With DFT (r2SCAN), we obtain for Sr3WN3 [P6_3/m, no. 176] an E_surf for the lowest-energy termination of the most easily formed face in the N-rich limit of 0.59 J/m^2 and a N-rich-limit work function ϕ of the energetically favoured termination of the easiest-to-form face of 2.50 eV.

With RPBE, we obtain for the (010) face of NbSi [Cmcm, no. 63] (remark: on (010), next to Nb and Si) a dissociative adsorption barrier of gas-phase N2 (RPBE) of 1.88 eV, a ΔE‡(N2* dissociation, RPBE) of 2.51 eV, an ETS for N2 dissociation in RPBE of 1.882 eV and a DFT-RPBE energy of side-by-side N2 dissociation products of 0.00 eV.